DFT results

crystal	space group	case	method	remark	result
YSc3In2N6	P3m1	+3% biaxial strain in the (10-10) plane	HISS	without LO-TO splitting	ω_max(Γ) 664 cm⁻¹
Nb₆Cr	C2/m	-	r2SCAN	-	average volume per atom 17.1 Å3/atom
RbVN₂	Fd3̄m	-	SCAN	-	effective mass of electrons 0.25 m₀
YSc₂Pd₃	P4/mmm	-	PBEsol	-	heat of formation -0.88 eV/atom
In₆P₃AsSb₂	P3m1	-	SG4	-	VRH shear modulus G 23.53 GPa; isotropic Young's modulus in the Voigt–Reuss–Hill (VRH) scheme 61.75 GPa; elastic stiffness c11 89.54 GPa; elastic stiffness c12 40.04 GPa; elastic stiffness c13 32.68 GPa; elastic stiffness c33 102.8 GPa
TaNbCo₃Cu	R3m	-	r2SCAN	-	minimum optical phonon frequency ω_min at the Γ point (imaginary modes negative) -79.68 cm⁻¹
Y₂Ir₂Cu	Immm	-	HSE06	-	density of states N(E) averaged over approximately E_F ± 0.2 eV 0.417 states/eV per atom
V₅Pb	Cmmm	-	r2SCAN+SOC	doubtful: it includes the strain energy of another functional's geometry	heat of formation 0.12 eV/atom
LiLa₂AuO₂Se₂	P4̄m2	under biaxial strain of +2.4% in the (001) plane	vdW-DF-C09	-	average volume per atom 19.3 Å3/atom
LaScPt₂Zn	I4̄m2	under biaxial strain of +1.5% in the (001) plane	PET-OMAD-S (machine-learned potential)	without LO-TO splitting	ω_max(Γ) 234 cm⁻¹
Ga4AlN4As	Imm2	-	HSE06	doubtful: it includes the strain energy of another functional's geometry	heat of formation -0.49 eV/atom
HfTa₅N₆	P6̄m2	-	PET-MAD-S 1.6 (machine-learned potential)	-	heat of formation -1.38 eV/atom
Cd₂Si₂AsP₃	C2	at the lattice parameters of Cd₂Ge₂AsP₃	HSE06	-	calculated energy gap 2.03 eV
WCu₄	C2/m	-	HSE06	-	density of states N(E) averaged over approximately E_F ± 0.4 eV 0.354 states/eV per atom
Zr₂Ag₃	P4/nmm	under biaxial strain of -2% in the (100) plane	PBEsol	-	average volume per atom 18.6 Å3/atom
beta-white P	-	-	PET-MAD-S 1.6+D3(BJ) (machine-learned potential)	-	minimum optical phonon frequency ω_min at the Γ point (imaginary modes negative) 19.54 cm⁻¹